Calculated properties

Calculations on In on Zr's site in HfZrO4 (space group P-1) (an ordered alloy) with r²SCAN with HSE06 band edges + a polaron self-interaction correction (remark: a charge may not be stable; the host's gap may be too narrow; the carriers probably lie mostly on the host's atoms; this method missed its lab check) yield an acceptor level (0/-) above Ev of 0.89 eV and an acceptor level (0/-) below Ec of 4.49 eV. With DFT-HSE06, we obtain for a carbon divacancy (VC–VC) in 4H-silicon carbide (on the hexagonal site of C and the quasi-cubic site of C, net spin 0 μB at charge +2 and 1 μB at charge +1) a double donor level (2+/+) above Ev of 1.29 eV and a double donor level (2+/+) below Ec of 1.85 eV. With DD-r²SCAN, we obtain for Hf-site Sr (SrHf) in monoclinic hafnium oxide (net spin 0 μB at charge 0 and 1 μB at charge -1, in a metastable form at charge 0) (remark: one charge is never the lowest (negative U)) an acceptor level (0/-) above Ev of 1.45 eV and an acceptor level (0/-) below Ec of 5.13 eV. Calculations on an Zr atom at an interstitial site inside a suspended 1T-ZrSe2 monolayer with DFT-HSE06 (remark: a shallow level, mostly set by the cell's size; depends on the cell's size; the same atoms are lower as another defect; such values missed their lab check) yield a donor level (+/0) above Ev of 1.03 eV, a donor level (+/0) below Ec of 0.18 eV and an ε(+1/0) vs. vacuum of -5.15 eV.